crystal & case & method & remark & isotropic ⁶⁷Zn hyperfine coupling [MHz] & principal ⁶⁷Zn hyperfine value (smallest in size) [MHz] & principal ⁶⁷Zn hyperfine value (middle in size) [MHz] & principal ⁶⁷Zn hyperfine value (largest in size) [MHz] \\
\hline
amorphous Ga-Zn-O with Ga:Zn = 1:5 & Zn atom (neighbours O at 1.90, 1.98 and 2.00 Å; nearest metal Ga at 2.68 Å; 1.94 Å from the defect) at an O vacancy (charge +1; the missing O was bonded to 1 Ga and 3 Zn; nearest metals Ga at 1.5 Å, Zn at 1.9 Å, Zn at 2.2 Å, Zn at 2.3 Å and Zn at 3.4 Å) & LAK on r2SCAN geometries & not checked against measurements; a learned potential made the glass; the isotropic part lacks core polarization; this form is never the stable one in HSE06 & 140 & 127 & 131 & 162 \\
underdense amorphous InGaZnO4 of density 5.24 g/cm³ & Zn atom (neighbours O at 1.87, 1.88 and 1.94 Å; nearest metal Ga at 2.68 Å; 2.35 Å from the defect) at an O vacancy (charge +1; the missing O was bonded to 1 In, 1 Ga and 1 Zn; nearest metals Ga at 1.6 Å, Zn at 2.4 Å, In at 3.3 Å, Zn at 3.3 Å and Zn at 3.4 Å) & HSE06 on r2SCAN geometries & not checked against measurements; a learned potential made the glass; the isotropic part lacks core polarization; this form is never the stable one in HSE06 & 9.3 & 5.3 & 6.2 & 16.3 \\